Simulation summary

compound & symmetry & case & functional & remark & substitution energy [eV] \\
\hline
W2C & P-31m & S substituting for C (site 1 of 2), 1 in 9 & r²SCAN & doubtful: it includes the strain energy of another functional's geometry & 2.5 \\
GaAl2PAs2 & P3m1 & Ge_As (next to 4 Al), 1 of 8 replaced & PBE & - & 1.8 \\
Ni3S4 & I41/amd & Mg substituting for Ni (6-fold site), 1 in 12 & PET-OMat-S (machine-learned potential) & - & -0.5 \\
GaAlBAs3 & C2221 & Hg_B, 1 of 4 replaced & r²SCAN & doubtful: it includes the strain energy of another functional's geometry & 1.0 \\
Co3NiSi8 & Pm-3m & Ga_Si, 1 of 16 replaced & PBEsol & - & 0.7 \\
Ti2Pt2AlP & R3m & Au_Pt (next to 1 Al, 3 P and 4 Ti), 1 of 8 replaced & PET-OMat-S (machine-learned potential) & - & 1.6 \\
sinoite (Si2N2O) & - & Al_Si, 1 of 12 replaced & MACE-MPA-0 (machine-learned potential) & - & 0.2 \\
CdZn3SeSTe2 & Cm & Br_S, 1 of 4 replaced & PBE & - & 0.8 \\